Calculated properties

r2SCAN predicts that Zr substituting for Nb in Nb4O5 in P42/nmc (1 in 16) has a lattice constant a of 6.672 Å, a lattice constant c of 4.856 Å, a mean distance from the doped site to its 5 nearest neighbours of 2.120 Å and a change in volume per atom of 1.258 %.

r2SCAN predicts that the (010) surface plane of SnMgO2 in No. 40 (9.3-Å-thick slab) has an electron affinity of 2.45 eV.

r2SCAN predicts that AuIrHf4 in No. 123 has a density of states within about 0.4 eV of the Fermi level of 0.519 states/eV per atom.

OFR2 gives MnFe5Sn2 in Amm2 (remark: doubtful: it includes the strain energy of another functional's geometry) an energy of mixing from Mn3Sn and Fe3Sn in the P63/mmc structure of -5.005 meV/atom.

r2SCAN gives a selenium dopant on a chlorine site (Se_{Cl}) in Fr2SiCl6 in No. 225 (1 out of 24) a net spin moment of the cell of 1 μB and a largest spin moment on one atom of 0.514 μB.

r2SCAN predicts that the (100) surface plane of CdCa2AsSb in No. 36 (8.8-Å-thick slab) has a computed smallest direct gap of 0.947 eV.

HSE06 predicts that Mn substituting for Sc in rock-salt ScS in Fm-3m (1 in 16) has a density of states within about 0.4 eV of the Fermi level of 0.417 states/eV per atom, a spin polarisation near the Fermi level of -4.33 %, a net spin moment of the cell of 4.56 μB and a largest spin moment on one atom of 4.460 μB.

PBEsol predicts that neutral interstitial manganese (Mn_{i}) in MnSrTeO6 in No. 149 (27 atoms/cell) (remark: doubtful: the moment doesn't fit the electron count, so bands are partly filled on this k-mesh) has a net spin moment of the cell of 14.89 μB and a largest spin moment on one atom of 3.621 μB.

rVV10 gives a tellurium dopant on a bromine site (Te_{Br}) in HfCl2Br2 in No. 13 (1 out of 12) a substitution energy of 2.86 eV.

PET-OMAD-S (machine-learned potential) gives a neutral antimony antisite on the tellurium site (Sb_{Te}) (site 1 of 3) in a sheet of ordered Sb2Se0.5Te2.5 (20-site supercell, all Δμ = 0 relative to the elemental phases) a formation energy of 0.57 eV.

PBEsol gives an aluminum dopant on a germanium site (Al_{Ge}) in HgEuGeSe4 in No. 40 (1 out of 4) a lattice constant a of 10.54 Å, a lattice constant b of 10.41 Å, a lattice constant c of 6.621 Å, a mean distance from the doped site to its 4 nearest neighbours of 2.398 Å and a change in volume per atom of -0.579 %.

HSE12 gives the (110) surface plane of PdCoLaP2 in No. 129 (4.1-Å-thick slab) (remark: doubtful) an electron affinity of 3.28 eV.

LDA predicts that a neutral zinc vacancy (V_{Zn}) (site 2 of 5) in Zn5Cd2S6Se in No. 160 (42 atoms/cell) (remark: doubtful: the moment doesn't fit the electron count, so bands are partly filled on this k-mesh) has a computed widest gap near the Fermi level of 0.881 eV and a computed gap between filled and empty levels of 0.000 eV.

PBEsol predicts that CsHg in P-1 has a density of states within about 0.4 eV of the Fermi level of 0.701 states/eV per atom.

vdW-DF2 predicts that D019 Ti3In in P63/mmc has a density of states within about 0.4 eV of the Fermi level of 1.299 states/eV per atom.

OFR2 gives SnPtO4 in C2/m (remark: doubtful: it includes the strain energy of another functional's geometry) a formation energy of -1.08 eV per atom.

PET-MAD-S 1.6 (machine-learned potential) gives ZrMgLi2Se4 in No. 10 a shear modulus (Hill average) of 29.95 GPa, a Young's modulus (Hill average) of 74.00 GPa, a Poisson's ratio (Hill average) of 0.236, a longitudinal speed of sound in a polycrystal of 4.391 km/s, a transverse speed of sound in a polycrystal of 2.582 km/s and an elastic Debye temperature of 310.9 K.

rev-vdW-DF2 predicts that PdLa3 in No. 62 (remark: doubtful: it includes the strain energy of another functional's geometry) has a formation energy of -0.41 eV per atom.

r2SCAN+SOC predicts that the (100) surface of Zr2WGe2 in P4/mbm (6.8 Å film) has a surface energy of 2.38 J/m².

r2SCAN+SOC gives the (11-20) surface of NaZr2AsTe2 in R-3m (5.9 Å film) a density of states within about 0.2 eV of the Fermi level of 0.350 states/eV per atom.

HISS gives a neutral tin vacancy (V_{Sn}) in a sheet of ZnSnTe2 (36 atoms/cell) a computed widest gap near the Fermi level of 1.886 eV.

HSE06 gives a neutral selenium vacancy (V_{Se}) in a sheet of ordered W0.5Mo0.5S1.5Se0.5 (36 atoms/cell) a computed widest gap near the Fermi level of 1.720 eV and a computed gap between filled and empty levels of 1.720 eV.

r2SCAN predicts that the (010) surface of MnCoB2 in Pmc21 (4.0 Å film) has a surface energy of 2.21 J/m².

DD-r2SCANH predicts that ordered Sc0.375In0.375Al0.25N in No. 156 has a computed widest gap near the Fermi level of 3.201 eV and a computed gap between filled and empty levels of 3.201 eV.